{"formula": "Pd₆NiIn₂", "sg": "C2/m, no. 12", "xc": "PET-OMat-S (machine-learned potential)", "remark": "without LO-TO splitting", "ω_max(Γ) [cm^-1]": 189}
{"formula": "CaPbCl₄", "sg": "C2/m, no. 12", "xc": "rev-vdW-DF2", "remark": "without LO-TO splitting", "ω_max(Γ) [cm^-1]": 236}
{"formula": "Fe₃Pt₄Si", "sg": "I4/mmm, no. 139", "xc": "PET-OMat-S (machine-learned potential)", "remark": "without LO-TO splitting", "ω_max(Γ) [cm^-1]": 298}
{"formula": "MgAuF₅", "sg": "P1̄, no. 2", "xc": "PET-MAD-S 1.6 (machine-learned potential)", "remark": "without LO-TO splitting", "ω_max(Γ) [cm^-1]": 626}
{"formula": "PtCoNiSi₆", "sg": "Imm2, no. 44", "xc": "MACE-MPA-0 (machine-learned potential)", "remark": "without LO-TO splitting", "ω_max(Γ) [cm^-1]": 362}
{"formula": "Pd₈Ag₃", "sg": "C2/m, no. 12", "xc": "EAM (force field)", "remark": "without LO-TO splitting", "ω_max(Γ) [cm^-1]": 199}
{"formula": "KLuTe4", "sg": "P4/nbm", "xc": "PET-OMat-S (machine-learned potential)", "remark": "without LO-TO splitting", "ω_max(Γ) [cm^-1]": 173}
{"formula": "Hg₅ZnS₂Te₄", "sg": "Cm, no. 8", "xc": "PET-OMat-S (machine-learned potential)", "remark": "without LO-TO splitting", "ω_max(Γ) [cm^-1]": 269}
{"formula": "Ba₄Au₂BiP", "sg": "Pmmm, no. 47", "xc": "DFT-PBEsol", "remark": "without LO-TO splitting", "ω_max(Γ) [cm^-1]": 152}
{"formula": "Cs₃RbI₄", "sg": "Im3̄m, no. 229", "xc": "DFT-PBEsol", "remark": "without LO-TO splitting", "ω_max(Γ) [cm^-1]": 71}
{"formula": "Cd2Hg2S3Se", "sg": "Pm", "xc": "Stillinger-Weber (force field)", "remark": "without LO-TO splitting", "ω_max(Γ) [cm^-1]": 367}
{"formula": "Zr6ZnBi2", "sg": "P-62m", "xc": "DFT-PBEsol", "remark": "without LO-TO splitting", "ω_max(Γ) [cm^-1]": 253}
{"formula": "TiCu₃", "sg": "Pm3̄m, no. 221", "xc": "MACE-MPA-0 (machine-learned potential)", "remark": "without LO-TO splitting", "ω_max(Γ) [cm^-1]": 214}
{"formula": "Fe4Pt2Au3", "sg": "Imm2", "xc": "PET-OMat-S (machine-learned potential)", "remark": "without LO-TO splitting", "ω_max(Γ) [cm^-1]": 205}
{"formula": "Ca₂MgGeN", "sg": "P4/mmm, no. 123", "xc": "SevenNet-l3i5 (machine-learned potential)", "remark": "without LO-TO splitting", "ω_max(Γ) [cm^-1]": 560}
{"formula": "Ca₄Zr₃O₁₀", "sg": "I4/mmm, no. 139", "xc": "MACE-MPA-0 (machine-learned potential)", "remark": "without LO-TO splitting", "ω_max(Γ) [cm^-1]": 793}